Simulation summary

| compound | space group | system | method | remark | eQV_zz/h (⁵¹V) [MHz] |
|---|---|---|---|---|---|
| AlN | - | vanadium on the Al site, charge 0, spin 1, about C3v symmetry, nucleus: V with 4 N at 1.96 to 2.01 Å, part of the defect and with the most spin | r2SCAN on HSE06 geometries | not checked against measurements | -0.18 |
| anatase TiO2 | I41/amd | vanadium (V, which isn't a vacancy) on Ti's site, charge +2, spin 1/2, about C1 symmetry, nucleus: V with 6 O at 1.69 to 2.09 Å, part of the defect, 2.09 Å from the atom with the most spin | PBEsol on HSE06 geometries | not checked against measurements; a lower, rearranged state exists | -3.14 |
| GaAs | - | vanadium on the Ga site, charge 0, spin 1, about Td symmetry, nucleus: V with 4 As at 2.47 Å, part of the defect and with the most spin | r2SCAN on HSE06 geometries | not checked against measurements | 0.00 |
| 3C-SiC | F-43m | vanadium (V, which isn't a vacancy) on Si's site, 3C polytype, charge 0, spin 1/2, about D2d symmetry, nucleus: V with 4 C at 1.96 Å, part of the defect and with the most spin | r2SCAN on HSE06 geometries | not checked against measurements | -6.50 |